Calculated properties

r²SCAN gives a Zn atom (bonded to 4 O; 3.85 Å from the defect) at an O vacancy holding two H (charge 0; as two H on metals; the missing O was bonded to 1 In and 2 Ga; nearest metals Ga at 2.0 Å, Ga at 2.2 Å, In at 2.7 Å, In at 3.4 Å and In at 3.6 Å) in amorphous In-Ga-Zn oxide (In:Ga:Zn = 3:1:1) (remark: such values missed their lab check; a learned potential made the glass) a ⁶⁷Zn quadrupole coupling C_Q (eQV_zz/h) of -12.6 MHz and an EFG tensor asymmetry of 0.40.
GGA-PBEsol gives tetragonal P42/nmc ZrO2 co-doped with Al on 6.25% of cation sites and H on 3.12% of anion sites (stress-free, one quasi-random Zr30Al2O62H2 cell) (remark: not checked against measurements) a mean optical dielectric constant of 5.47.
GGA-PBEsol predicts that Mg/W co-substituted Pca2₁ HfO2 (Mg on 6.25% of cation sites, W on 6.25% of cation sites) (stress-free, one quasi-random Hf28Mg2W2O64 cell, uniform polarization reversal with the polar and spacer layers swapping roles) (remark: the same calculation in r2SCAN+rVV10 missed its lab check; real films switch at far lower fields) has a homogeneous-switching coercive field from the path's steepest slope, forward of 15.5 MV/cm and an intrinsic coercive field from the maximum slope of the switching path, backward of 13.5 MV/cm.
GGA-PBEsol gives the band of the bend of OH bonded to Hf (one mode per cell) at the reacting site before the step Hf-O-H* + SiMe3(NMe2) → Hf-O-SiMe3* + HNMe2 (earlier: HfCl4 binds at O-H and loses Cl as HCl, then H2O replaces the grafted group's Cl with OH, releasing HCl (three times)) on low-cristobalite SiO2(101) (single-silanol coverage: 4.9 nm⁻²) (1.6 nm² cell) (remark: not checked against measurements; less sure, as it couples to atoms that were held) an absolute IR intensity A per cell (E-field perpendicular to the surface) of 12 km/mol.